optB88-vdW//r2SCAN+rVV10 predicts that the reaction [C5H7O2]* + MoO2Cl2 → Cl* + [C5H7O2]MoO2Cl* at a full inhibitor layer of acetylacetone (enol) (bound by Hacac → C5H7O2* + H*; 0.7 per nm²) on amorphous SiO2 with 4.1×10¹⁴ OH/cm² (surface cell area 1.45 nm²) (remark: not checked against measurements; one patch of a glass that a learned potential made; the slab has a lower form) has a transition-state energy referenced to the reactants at infinite separation of 0.40 eV, a barrier height measured from the adsorbed state of 1.45 eV and an adsorbed-product state energy with respect to the isolated reactants of 0.36 eV.
ωB97M-V//r2SCAN+rVV10 predicts that the reaction NH2* + FC6H4NH2 → C6H5FN* + NH3 on amorphous Si3N4 with 4.3 NH2 and 4.3 NH per nm² (1.16 nm² cell) (remark: r2SCAN+rVV10 missed its lab check on barriers; its edge-sharing tetrahedra may be unusually reactive; one patch of a glass that a learned potential made; the slab has a lower form) has a transition-state energy referenced to the reactants at infinite separation of 1.02 eV.
ωB97M-V//r2SCAN+rVV10 gives the reaction O-H* + Ru(C6H6)(chd) → O-Ru(chd)(C6H6·H)* (Ru(C6H6)(chd) = (benzene)(1,3-cyclohexadiene)ruthenium) on amorphous Al2O3 with 7.2×10¹⁴ OH/cm² (surface cell area 1.11 nm²) (remark: r2SCAN+rVV10 missed its lab check on barriers; a lower path may exist; one patch of a glass that a learned potential made; the slab has a lower form) a transition-state energy referenced to the reactants at infinite separation of 1.37 eV.
rev-vdW-DF2//r2SCAN+rVV10 gives the reaction [C3H9O3Si]* + Hf(NMe2)4 → NMe2* + [C3H9O3Si]Hf(NMe2)3* (Hf(NMe2)4 = tetrakis(dimethylamido)hafnium) at a full inhibitor layer of trimethoxy(phenyl)silane (bound by SiPh(OMe)3 → SiC9H13O3* + ½ H2; 1.3 per nm²) on bare W(110) slab (surface cell area 1.48 nm²) (remark: not checked against measurements; from a constrained structure, not a true saddle) a transition-state energy referenced to the reactants at infinite separation of 0.39 eV and a barrier height measured from the adsorbed state of 1.32 eV.